FePd3B4 (Pmm2), ↑↑↓ spin order | LDA | magnetization M: 0.04 Bohr magnetons per atom
CaMgF4 (Cmcm) | vdW-DF2 | volume per atom: 13.9 Å3/atom
cubic CaSiO3 perovskite, uniaxial [001] strain of -1.5% | r2SCAN | effective mass of electrons: 0.39 m_e
CaTiPt6 (P4/mmm) | PET-OMat-S (machine-learned potential) | softest optical mode frequency at q = 0 (negative if unstable): 72.35 cm^-1
HfMnO4 (P21/c) | MACE-MPA-0 (machine-learned potential) | softest optical mode frequency at q = 0 (negative if unstable): 79.18 cm^-1
LaZn2GeP (Cmcm) | MACE-MPA-0 (machine-learned potential) | volume per atom: 20.8 Å3/atom
Cd3GeS3Te (Amm2) | PBEsol | enthalpy of formation: -0.40 eV atom⁻¹
Ga5N4P (I-4m2) | PBEsol | volume per atom: 12.8 Å3/atom
GeCO4 (I-4) | PBEsol | volume per atom: 11.0 Å3/atom
shcherbinaite (V2O5), under +1.5% shear between [001] and [010] | PBEsol | direction-averaged hole mass m_h (harmonic mean): 2.899 m_e | strain energy: 0.293 meV/atom | shearing stress: 0.499 GPa
Sr3MgO (Pm-3m) | HSE06 (remark: doubtful: it includes the strain energy of another functional's geometry) | enthalpy of formation: -1.06 eV atom⁻¹
MgBeZn2Se4 (I-42m) | PBEsol | enthalpy of formation: -0.82 eV atom⁻¹